hydroxylated wurtzite ZnO(0001) (5.6 bridging OH/nm²) with 5.5 OH/nm² exchanged for F, A = 1.08 nm² per surface cell by r2SCAN+rVV10 (remark: the polar slab has an unscreened field) => number of broken back bonds in the cell 0.0
wurtzite GaN (P63mc), As on N's site next to a vacancy of N, in its lowest form at each charge by DD-r2SCAN (remark: its two charges lie on unlike sites or axes; not checked against measurements) => transition level above valence band (+1/0) 2.89 eV, pressure coefficient of the transition level's height above the valence band (+1/0) -9 meV/GPa, pressure coefficient of the transition level's depth below the conduction band (+1/0) 47 meV/GPa
amorphous SiO2, reaction Si-O + NH3 → Si-NH2 + H-O of one molecule with one Si-O bond, mean over 3 typical bonds by PBE0-D3(BJ) on r2SCAN+rVV10 geometries (remark: barely checked against measurements; a learned potential made the glass; probably about 0.2 eV too low, to judge by coupled cluster on molecules; at some sites it includes the molecule's move from another atom, where it may react more easily) => activation barrier (from the molecule's lowest state beside the bond) 2.17 eV
Mo (Im-3m), Ta on Mo's site at the top of the slip by 1/2[11-1] on (112) by r²SCAN => Bader charge of Ta (on the site nearest the fault plane) 0.57 e, distance from Ta to its nearest atom (on the site nearest the fault plane) 2.748 Å, Bader charge of Ta (far from the fault) 0.61 e, distance from Ta to its nearest atom (far from the fault) 2.75 Å, relaxation volume (far from the fault) 2.0 Å³
amorphous InZnO_x (In/Zn = 2/1), In atom (bonded to 5 O at 2.08 to 2.25 Å), quenched structure 2, no defects by r2SCAN with semicore states (remark: such values missed their lab check, which had only other elements; a learned potential made the glass) => quadrupole coupling C_Q of ¹¹⁵In 201 MHz
gas-phase reaction CH3C(O)NCH2 → CH2NCO + CH3 by rev-vdW-DF2//PBE0-D3(BJ) => reaction enthalpy at 298 K 270.5 kJ/mol
gaseous Ru(EtCp)(CO)2⁻, singlet, anion of: dicarbonyl(ethylcyclopentadienyl)ruthenium by ωB97X-D3(BJ) => shortest Ru-C distance (center to ligand) 1.833 Å, longest Ru-C distance (center to ligand) 2.300 Å, C-Ru-C angle 88 degrees, smallest C-Ru-EtCp angle 135 degrees, largest C-Ru-EtCp angle 137 degrees
the gas-phase reaction SiCl(CH3)3 + Si(OCH3)(OSiH3)3 → Si(CH3)3(OSi(OSiH3)3) + CH3Cl, second reactant: a molecular model of a methoxy group; surface modeled: silica by r2SCAN-D4 on a saddle from the learned potential OrbMol-v2 (remark: not checked against measurements; DFT didn't confirm this saddle) => transition-state electronic energy relative to the separated reactants (singlet path, step 1 of 2) 118.5 kJ/mol
corundum (Al$_2$O$_3$), ($\mathrm{C_{O}}$ + $\mathrm{Si_{Al}}$) complex, charge -1, atom: Al with 1 C at 1.86 Å and 5 O at 1.89 to 2.06 Å, 1.9 Å from the defect by r²SCAN => Bader charge of Al (ground state) 2.45 e, change in the Bader charge of Al (from the perfect crystal) -0.06 e
InGaZnO$_4$ (amorphous, low density, 5.53 g/cm³), O atom (bonded to 1 In, 1 Ga and 2 Zn; 2.88 Å from the defect) at interstitial H (charge -1; as a hydroxyl; nearest metals Zn at 2.3 Å, In at 2.6 Å, Zn at 2.9 Å, In at 2.9 Å and Ga at 2.9 Å) by r²SCAN (remark: such values missed their lab check; a learned potential made the glass; metals trap two of the electrons, and in HSE06 such forms are almost never as stable as charge +1; the sign means little, as η is near 1) => quadrupole coupling C_Q of ¹⁷O 4.06 MHz, field-gradient asymmetry η 0.96
amorphous SiBCN with 8% H (modelled as Si28B24N54C8H10), reaction B-N + HF → B-F + H-N of one molecule with one B-N bond, at one 1.51 Å bond picked as typical, with the attacked B bonded to 2 N and 1 C, and the leaving N to 1 B and 2 Si at angles of 124° and 140° to the bond by rev-vdW-DF2 on r2SCAN+rVV10 geometries (remark: the same calculation in r2SCAN+rVV10 missed its lab check on reaction energies; the glass is a bond-switching model; this glass's gap and easiest reactions may be those of defects; the attacked bond doesn't fully break) => reaction energy (from the free gas and the empty glass, negative if favourable) -0.66 eV
amorphous oxide with a metal composition of In:Ga:Zn = 1:1:2, O atom (bonded to 1 Ga and 2 Zn at 1.89 to 1.95 Å), quenched structure 4, no defects by r²SCAN (remark: such values missed their lab check; a learned potential made the glass) => quadrupole coupling C_Q of ¹⁷O 4.86 MHz, field-gradient asymmetry η 0.71
gaseous HfCpH2⁻, singlet, anion of: (cyclopentadienyl)dihydridohafnium by ωB97X-D3(BJ) (remark: a ground state's spin is unsure) => shortest Hf-C distance (center to ligand) 2.311 Å, longest Hf-C distance (center to ligand) 2.562 Å, Hf-H distance (center to ligand) 1.947 Å, smallest Cp-Hf-H angle 112 degrees, largest Cp-Hf-H angle 126 degrees, H-Hf-H angle 122 degrees
reaction Ru(cymene)(tmm)(g) → Ru(s) + 9 C(s) + 5 CH4(g), cymene: p-cymene, tmm: trimethylenemethane by optB88-vdW//rev-vdW-DF2 (remark: this method missed its lab check, putting depositions too far uphill) => electronic reaction energy -5.65 eV, reaction free energy with each gas at 1 bar (200 °C) -8.27 eV, reaction free energy with each gas at 1 bar (300 °C) -8.75 eV, reaction free energy with each gas at 1 bar (400 °C) -9.22 eV
free-standing (011) slab of monoclinic (P21/c) HfO$_2$ with 8 cation layers, 37 Å² surface cell, 1 × (one O swapped for 2 Cl) on each of the top and bottom faces by r2SCAN+rVV10 (remark: not checked against measurements) => mean bond length in cation layer 1 (counted from the surface, mean of both faces) 2.166 Å, mean bond length in cation layer 2 (counted from the surface, mean of both faces) 2.117 Å, mean bond length in cation layer 3 (counted from the surface, mean of both faces) 2.123 Å, mean bond length in cation layer 4 (counted from the surface, mean of both faces) 2.123 Å
(010) 180° DW in polar Pca21-phase ZrO$_2$, tetragonal distortion pattern preserved, polar layers aligned, strain perpendicular to the polar axis of 0% along a and -3% along b by GGA-PBEsol (remark: not checked against measurements) => wall energy 394.7 mJ/m², barrier for the whole wall to move one step (with oxygen staying in its cation tetrahedron) 22.4 mJ/m², change in polarization across the wall (with oxygen staying in its cation tetrahedron) 121.6 μC/cm²
bare Ru(0001) surface, reaction C5H5* + H* → CpH (ligand's removal by adsorbed hydrogen; following CpH → C5H5* + H*), lateral cell area of 1.01 nm² by r2SCAN+rVV10 => H-C distance at the transition state (a bond that the reaction forms) 1.39 Å, H-Ru distance at the transition state (a bond that the reaction breaks, shortest of 3) 1.72 Å, H-Ru distance at the transition state (a bond that the reaction breaks, longest of 3) 3.31 Å, C-Ru distance at the transition state (a bond that the reaction breaks, shortest of 6) 2.13 Å, C-Ru distance at the transition state (a bond that the reaction breaks, longest of 6) 2.77 Å, lower bound on the transition state's imaginary frequency 716 cm-1
O vacancy holding two H in amorphous In-Zn oxide (In:Zn = 1:1), mean across sites by DD-PBE0 (remark: a learned potential made the glass; not checked against measurements) => transition level below conduction band (+2/0) -0.77 eV, transition level below conduction band (+2/0, after any downhill hop at each charge) -0.60 eV
reaction IrHCl2* + H* → IrCl2* + H2* on the Ir(111) surface by harmonic transition-state theory on optB88-vdW//rev-vdW-DF2 (remark: the same calculation in rev-vdW-DF2 missed its lab check on barriers; a bond is so stretched that an adsorbate may be little more than its pieces; only an estimate, as no saddle converged) => log10 of the backward rate constant in s⁻¹ (300 °C, per site at unit coverages) 8.4
N_O near the a-Al$_2$O$_3$/a-InGaZnO$_4$ interface, 2.7 Å into the a-InGaZnO$_4$ from interface 2 by TASK (remark: one site in one model; a metastable level in HSE06; the glass itself may hold the carrier; includes a wider rearrangement of the stack; the same calculation in HSE06 missed its lab check) => transition level above valence band of amorphous InGaZnO4 (0/-1) 0.61 eV
Pt(CH$_2$CHCH$_2$)$_2$ + CH$_3$OH → Pt(CH$_2$CHCH$_2$)(CH$_3$O) + CH$_3$CHCH$_2$ (gas-phase protonolysis) by ωB97X-D3(BJ) => H-C distance (new bond in the second product) 1.10 Å, H-C Mayer bond order (new bond in the second product) 0.96
amorphous oxide with a metal composition of In:Ga:Zn = 1:2:1, O atom (neighbours Ga at 1.84 Å (which has 5 O), Ga at 1.85 Å (4 O), Zn at 2.16 Å (5 O), Zn at 2.44 Å (5 O)), quenched structure 1, no defects, broadening of 1 eV, energy axis shifted so the ZnO peak matches experiment by r2SCAN with half a core hole (remark: not checked against measurements; a learned potential made the glass) => peak cross-section of the O K-edge absorption (the only peak) 1.26 Mb
clean Si-Co-Si trilayer-terminated CoSi$_2$(111), intact adsorbed HCOOH, 0.91 nm⁻² coverage by r2SCAN on r2SCAN+rVV10 geometries (remark: at best metastable, as a reacted form is lower) => work function with the adsorbate 4.37 eV
the gas-phase reaction Ni(guan)2 → Ni(guan) + guan, guan: N,N'-diisopropyl-2-dimethylamidoguanidinato by a collision-limit estimate on r2SCAN-D4//PBE0-D3(BJ) (remark: not checked against measurements; a ground state's spin is unsure) => log10 of an upper bound on the high-pressure rate constant in s⁻¹ (200 °C) -17.7, log10 of an upper bound on the high-pressure rate constant in s⁻¹ (300 °C) -10.7, log10 of an upper bound on the high-pressure rate constant in s⁻¹ (400 °C) -5.8